A Pt_{Rh} center in yttrium rhodium silicide (YRh₂Si₂) [I4/mmm, no. 139] (1 in 10) was studied in PBEsol, where its substitutional energy equals 0.13 eV.